Task: estimate the scalar-relativistic r²SCAN result for an isolated pair of neutral Hf and Hg atoms (lowest electronic state found).
Answer: E(HOMO) at a distance of 1 Å -4.12 eV, E(HOMO) at a distance of 1.1 Å -4.41 eV, E(HOMO) at a distance of 1.2 Å -4.65 eV, E(HOMO) at a distance of 1.3 Å -4.81 eV, E(HOMO) at a distance of 1.4 Å -4.60 eV and E(HOMO) at a distance of 1.5 Å -4.31 eV